Simulation summary

compound; space group; theory; density [g/cm³]; mean distance to the nearest neighbour [Å]; lattice constant a [Å]; lattice constant b [Å]; lattice constant c [Å]; mean distance from the Bi site to its 4 nearest neighbours [Å]
Ga2Al2As3Bi; Cmm2, No. 35; r2SCAN; 5.226; 2.509; 8.255; 8.271; 5.836; 2.646